Task: estimate the r2SCAN+rVV10 shifted to the HSE06 gap result for triclinic C17H12N2O4 (P-1).
Answer: n (λ = 589 nm, E at 32° to b) 1.56, refractive index at 589 nm in a direction 50° from the a axis 1.98 and n at 589 nm along the indicatrix axis 40° from the crystallographic c axis 2.14

Task: estimate the r2SCAN+U shifted to the HSE06 gap result for monoclinic YMn2AlO2(BO3)2 (Pc).
Answer: refractive index at 589 nm in a direction 4° from the a axis 1.78, refractive index at 589 nm approximately along c* 1.81 and refractive index at 589 nm for light polarized along b 1.83

Q: What does r2SCAN shifted to the HSE06 gap give for monoclinic Na2IrH2F8 (C2/m)?
A: The refractive index at 589 nm in a direction 31° from the a axis is 1.52, the refractive index at 589 nm for light polarized along b is 1.54 and the n at 589 nm along the indicatrix axis 56° from the crystallographic c axis is 1.54.

Q: What does r2SCAN shifted to the HSE06 gap give for monoclinic AcIO5 (C2/c)?
A: The refractive index at 589 nm for light polarized along b is 1.90, the n at 589 nm along the indicatrix axis 4° from the crystallographic c axis is 1.94 and the refractive index at 589 nm nearly normal to the bc plane is 1.94.

Q: What does r2SCAN+rVV10 shifted to the HSE06 gap give for TlCu2PdCl8 (P-1)?
A: The n (λ = 589 nm, E at 28° to b) is 1.90, the n at 589 nm along the indicatrix axis 37° from the crystallographic c axis is 2.54 and the refractive index at 589 nm in a direction 41° from the a axis is 2.90.

Q: What does r2SCAN+U shifted to the HSE06 gap give for tetragonal CrSnGeO6 (P4_2nm)?
A: The refractive index perpendicular to the c axis at 589 nm is 2.60 and the n_c(589 nm) is 2.64.

Task: estimate the r2SCAN shifted to the HSE06 gap result for NaLi2AsS4 (I-42m).
Answer: refractive index perpendicular to the c axis at 589 nm 2.21 and n_c(589 nm) 2.16

Task: estimate the r2SCAN+U shifted to the HSE06 gap result for NaMgFeF6 (P321).
Answer: refractive index perpendicular to the c axis at 589 nm 1.46 and n_c(589 nm) 1.44

Task: estimate the r2SCAN+rVV10 shifted to the HSE06 gap result for monoclinic K2Cd2Te2S (C2/m).
Answer: n at 589 nm along the indicatrix axis 5° from the crystallographic c axis 2.50, refractive index at 589 nm nearly normal to the bc plane 2.58 and refractive index at 589 nm for light polarized along b 2.67

Task: estimate the r2SCAN+rVV10 shifted to the HSE06 gap result for Si2H6S (Pbcn).
Answer: refractive index for 589 nm light polarised parallel to the a-axis 1.78, refractive index at 589 nm for light polarized along b 1.83 and n_c(589 nm) 1.79

Task: estimate the r2SCAN+rVV10 shifted to the HSE06 gap result for monoclinic PuSbI6 (C2).
Answer: n(589 nm, E ⊥ ab) 2.31, refractive index at 589 nm in a direction 5° from the a axis 2.37 and principal refractive index at 589 nm approximately along b* 2.37

Q: What does r2SCAN+U shifted to the HSE06 gap give for trigonal AgCoScF6 (P-31c)?
A: The refractive index perpendicular to the c axis at 589 nm is 1.56 and the n_c(589 nm) is 1.52.